| Crystal | Case | Theory | Remark | CQ(⁹¹Zr) [MHz] | EFG asymmetry parameter η |
|---|---|---|---|---|---|
| monoclinic ZrO2 | F_O-N_O associate, charge -1, spin 1/2, on the O site with 4 Zr at a mean 2.21 Å and the O site with 3 Zr at a mean 2.09 Å, about C1 symmetry, nucleus: Zr with 7 O at 2.06 to 2.30 Å, 5.7 Å from the atom with the most spin | HSE | not checked against measurements | -24.2 | 0.29 |